First-principles data

compound  case  functional  remark  result
Ru(0001), with a full layer of H in fcc hollows  surface Ru atom (bonded to 3 H and 9 Ru, and to C of the adsorbate; level with the adsorbate-free surface's top heavy atom) beside intact adsorbed C2H2, coverage 0.99 per nm²  r2SCAN ΔSCF on r2SCAN+rVV10 geometries  at best metastable, as a reacted form is lower; a bond of the surface opens  Ru 3d5/2 binding energy (referenced to the Fermi level, calibrated to one measured line) 279.81 eV; ΔBE(Ru 3d5/2) vs. the substrate peak -0.19 eV; initial-state term of ΔEB(Ru 3d5/2) relative to the substrate line -0.10 eV; Ru 3d5/2 final-state shift vs. the substrate line -0.09 eV
a-Al2O3 with OH coverage of 7.2 nm⁻²  Ru atom (in a molecule with no bond to the surface; bonded to 7 C) of intact adsorbed tricarbonyl(1,3-cyclohexadiene)ruthenium, adsorption density 0.90 nm⁻²  PBEsol ΔSCF on r2SCAN+rVV10 geometries  its lab check passed, but had no case like this; one small patch, and a learned potential made the glass; the surface is metastable, as it has a lower form; its calibration, in a metal, may not carry over; less sure for a transition metal in a compound  EB(Ru 3d5/2) (adsorbate-free surface E_vac = 0, calibrated to one experimental line) 286.99 eV